DFT results

When EuPtGe in P213, #198 is calculated with r2SCAN meta-GGA, the ratio of absorption cross-section to particle volume for a small sphere suspended in water at wavelengths of 400 to 700 nm is 16 μm²/μm³ and the ratio of absorption cross-section to particle volume for a small sphere suspended in water at wavelengths of 700 to 1350 nm is 5.8 μm²/μm³.